{"compound": "NiAs-type CoS", "space_group": "P63/mmc", "system": "(10-10) surface, 14.3 Å film", "method": "LDA", "remark": "doubtful: it includes the strain energy of another functional's geometry", "γ_surf [J/m²]": 0.81}